Q: What does PET-OMat-S (machine-learned potential) give for Pt3 Rh1 (Pm-3m)?
A: The volume is 15.2 Å3/atom.

Task: estimate the PBEsol result for Al1 Ba1 (Imma).
Answer: volume 31.6 Å3/atom

Task: estimate the PBEsol result for Pt1 Si2 Ti2 (C2/m).
Answer: volume 14.7 Å3/atom

Task: estimate the PBEsol result for NaScSe2 (P-3m1).
Answer: volume 22.7 Å3/atom